Computed values

With r2SCAN, we obtain for orthorhombic Al₆Co₅Mn (001) [No. 65] (3 Al termination above 3 Co) a workfunction of 3.49 eV.